Computed values

## AgCo2GaTe4 (space group I-42m)
N12 results
remark: not the ground state; doubtful
theoretical band-gap energy: 0.00 eV

## Mg3MnO4 (space group Cmmm)
AM05 results
remark: not the ground state
total magnetic moment per atom: 0.62 μB/atom

## Zr8Mo (space group I4/mmm)
r2SCAN meta-GGA results
volume per atom: 22.2 A^3/atom

## Rb4RuO4 (space group C2/m)
MACE-MPA-0 (machine-learned potential) results
bulk elastic modulus: 26 GPa

## HfTiNbSn (space group P4mm), +0.8% biaxial strain in the (001) plane
DFT (PBEsol) results
volume per atom: 19.1 A^3/atom

## HSbSe2 (space group C2/m)
PET-OMat-S+D3(BJ) (machine-learned potential) results
remark: without LO-TO splitting
highest phonon wavenumber at q = 0 (without LO–TO splitting): 2224 cm⁻¹

## C34H16 (space group P2_1/c), -1.5% biaxial strain in the (001) plane
r2SCAN+rVV10 results
orientationally averaged effective hole mass (harmonic average): 2.314 mₑ
ΔE vs. the undeformed cell: 0.263 meV/atom
average in-plane stress (σxx + σyy)/2 (tensile > 0): -0.321 GPa

## W2S2TeSe (space group Imm2)
HSE06 hybrid DFT results
density of states within about 0.4 eV of the Fermi energy: 0.316 states/eV per atom

## CaAgAs2 (space group P4/nmm)
HSE06 hybrid DFT results
remark: doubtful: it relaxed to a cell whose proportions differ from the given one's by over 8%
lowest zone-centre optic mode frequency (negative when imaginary): -342.1 cm⁻¹

## Co3Ni3Ge2Si4 (space group Pm), at 4 GPa
DFT-LDA results
remark: doubtful: the average over energy may be far from the value at the Fermi level itself, and can even change the other way
density of states within about 0.4 eV of the Fermi energy: 0.522 states/eV per atom

## BaMoPO6 (space group P312)
r2SCAN meta-GGA results
average electron effective mass: 1.12 mₑ

## Sc2TaMn3 (space group P4/mmm)
MACE-MPA-0 (machine-learned potential) results
shear modulus (VRH average): 52.94 GPa
E_Hill: 128.5 GPa
C11: 166.1 GPa
C12: 39.69 GPa
C13: 37.49 GPa
C33: 118.8 GPa